Computed values

r2SCAN+rVV10 gives a C atom (bonded to 3 H and N; one of 4 alike) of intact adsorbed SiMe2(NMe2)2 on amorphous HfO2 with 6.7 F per nm² (coverage 0.84 per nm²) (remark: one small patch, and a learned potential made the glass; the surface is metastable, as it has a lower form) a shortest C–H bond length of 1.09 Å, a longest C–H bond of 1.10 Å, a C-N bond distance of 1.50 Å and a height above the topmost non-hydrogen atom of the adsorbate-free surface of 0.4 Å.
r2SCAN+rVV10 gives a C atom (in C4H10AlO; bonded to 3 H and Al) of the adsorbed product of the step AlMe2(OiPr) → AlMe(OiPr)* + Me* on bare (10-10) facet of hexagonal wurtzite ZnO (surface coverage 0.75 nm⁻²) (remark: the product may have lower forms) a shortest C–H bond length of 1.09 Å, a longest C–H bond of 1.10 Å, a C-Al bond distance of 1.95 Å and a height above the topmost non-hydrogen atom of the adsorbate-free surface of 2.9 Å.
r2SCAN+rVV10 predicts that a C atom (bonded to 3 H and N; one of 4 alike) of intact adsorbed Zr(NEtMe)4 on bare Cu(111) (coverage 0.67 per nm²) has a shortest C–H bond length of 1.09 Å, a longest C–H bond of 1.10 Å, a C-N bond distance of 1.46 Å and a height above the topmost non-hydrogen atom of the adsorbate-free surface of 2.8 Å.
r2SCAN+rVV10 gives a C atom (bonded to 3 H and Al; C-Al 1.97 Å) of intact adsorbed AlMe2Cl on GaAs(110) (clean surface) (surface coverage 0.74 nm⁻²) a shortest C–H bond length of 1.09 Å, a longest C–H bond of 1.10 Å and a height above the topmost non-hydrogen atom of the adsorbate-free surface of 1.8 Å.
r2SCAN+rVV10 predicts that a C atom (in C13H17HfO; bonded to 3 H and C; 1.7 Å above the adsorbate-free surface's top heavy atom) of reacted Hf(MeCp)2Me(OMe) (split into C13H17HfO (on O) and CH3 (on Ru)) on (2×2)-O_hcp/Ru(0001) at θ_O = 0.25 (surface coverage 0.57 nm⁻²) (remark: other products may be lower) has a shortest C–H bond length of 1.09 Å, a longest C–H bond of 1.12 Å and an interatomic distance between bonded C atoms of 1.49 Å.
r2SCAN+rVV10 predicts that a C atom (in C6H16N2Zr; bonded to 2 H, N and C; one of 2 alike) of the adsorbed product of the step O-H* + O-Zr(NEtMe)3* → (O)2Zr(NEtMe)2* + HNEtMe (earlier: Zr(NEtMe)4 binds at O-H and loses NEtMe as HNEtMe) on hydroxyl-terminated hexagonal La2O3(0001) with a surface OH density of 10.0 nm⁻² (surface coverage 0.83 nm⁻²) (remark: one of several forms of this termination; the surface is metastable, as it has a lower form; the product may have lower forms) has a shortest C–H bond length of 1.10 Å, a longest C–H bond of 1.11 Å, a C-N bond distance of 1.46 Å, an interatomic distance between bonded C atoms of 1.53 Å and a height above the topmost non-hydrogen atom of the adsorbate-free surface of 2.5 Å.
r2SCAN+rVV10 gives a C atom (bonded to 3 H and N; one of 2 alike) of intact adsorbed SiMe3(NMe2) on pristine anatase TiO2(101) (surface coverage 0.86 nm⁻²) a shortest C–H bond length of 1.09 Å, a longest C–H bond of 1.10 Å, a C-N bond distance of 1.49 Å and a height above the topmost non-hydrogen atom of the adsorbate-free surface of 2.0 Å.
r2SCAN+rVV10 gives a C atom (bonded to 3 H and C) of intact adsorbed Pt(MeCp)Me3 on pristine Mo(110) (surface coverage 0.89 nm⁻²) (remark: partly dissociated, with a bond stretched by over 18%) a shortest C–H bond length of 1.09 Å, a longest C–H bond of 1.11 Å, an interatomic distance between bonded C atoms of 1.50 Å and a height above the topmost non-hydrogen atom of the adsorbate-free surface of 2.9 Å.
r2SCAN+rVV10 gives a C atom (in a molecule with no bond to the surface; bonded to 2 H, N and C) of intact adsorbed (3-aminopropyl)triethoxysilane on hydroxylated α-Al2O3(0001), with 15.3 bridging OH per nm² (coverage 0.73 per nm²) a shortest C–H bond length of 1.09 Å, a longest C–H bond of 1.10 Å, a C-N bond distance of 1.46 Å, an interatomic distance between bonded C atoms of 1.53 Å and a height above the topmost non-hydrogen atom of the adsorbate-free surface of 3.9 Å.
r2SCAN+rVV10 gives a C atom (in C2H6N; bonded to 3 H and N; C-N 1.43 Å) of the adsorbed product of the step Hf(NMe2)3* → Hf(NMe2)2* + NMe2* (earlier: Hf(NMe2)4 dissociates at its bond to NMe2) on bare monoclinic ZrO2(-111) (coverage 0.75 per nm²) (remark: the product may have lower forms) a shortest C–H bond length of 1.10 Å, a longest C–H bond of 1.12 Å and a height above the topmost non-hydrogen atom of the adsorbate-free surface of 1.8 Å.